Calculated properties

SCl(g) + e⁻ → S⁻(g) + Cl(g) by r²SCAN-D4//ωB97X-D3(BJ) (remark: not checked against measurements) -> thermochemical threshold energy at 0 K 0.95 eV
the gas-phase dissociative electron attachment e⁻ + ZrH2F → ZrH2 + F⁻ by PBE0-D3(BJ)//ωB97X-D3(BJ) (remark: not checked against measurements) -> thermochemical threshold energy at 0 K 3.52 eV
reaction MoCl₄I(g) + e⁻ → MoCl₄⁻(g) + I(g) by B2GP-PLYP-D3(BJ)//ωB97X-D3(BJ) (remark: not checked against measurements) -> thermochemical threshold energy at 0 K -1.68 eV
gas-phase ion-pair formation e⁻ + SbMe2(NCO) → SbMe2⁺ + NCO⁻ + e⁻ by B2GP-PLYP-D3(BJ)//ωB97X-D3(BJ) (remark: not checked against measurements) -> thermochemical threshold energy at 0 K 7.52 eV